Computed values

Crystal  Symmetry  Functional  Remark  Result
TaVC (tantalum vanadium carbide)  P3m1, #156  r²SCAN+DMFT at 600 K with a fixed double counting, paramagnetic  -  calculated paramagnetic-phase band gap from dynamical mean-field theory 0.0 eV; effective mass enhancement from dynamical mean-field theory 1.10; DMFT instantaneous local magnetic moment 1.741 μB; long-time local moment from DMFT 0.10 μB
CuIn₃P₂S₂  P4̄m2, #115  the RPA on the bulk modulus (on r²SCAN's orbitals)  -  RPA bulk modulus 79 GPa
NaSbF₆  Fm3̄m, #225  hybrid DFT (HSE06)  -  Heyd–Scuseria–Ernzerhof (HSE06) bulk modulus B 21.8 GPa; HSE06 shear modulus G 9 GPa; modulus of elasticity (HSE06) 25 GPa
Sr₂CuF₆ (strontium copper fluoride)  Cmce, #64  derived from the RPA on the spins' coupling (on r²SCAN+U's orbitals)  too small to rank the orders  RPA energy of the ferromagnetic state relative to the most stable antiparallel order 0.0 meV per magnetic atom
monoclinic GaAlO₃  C2/m, #12  DFT (r2SCAN)  -  bulk modulus B 193 GPa
CaB₂C₂  I4/mcm, #140  G₀W₀@r²SCAN, before the exciton  -  calculated fundamental gap from G0W0 without electron–hole interaction 1.03 eV
Ca₂TiSiO₆  Fm3̄m, #225  AFQMC on cohesion (with the RPA's size correction)  -  E_coh (AFQMC) 6.26 eV per atom; ratio of the correlation contribution to the total cohesive energy 36 %
A-site-ordered perovskite BiCu₃Mn₄O₁₂  -  DFT (r2SCAN)  -  mass per unit volume 6.99 g/cm^3; signed distance to the hull of all other phases (positive above) 18 meV atom⁻¹; E_coh 4.61 eV per atom; N(EF) 0.20 per eV per atom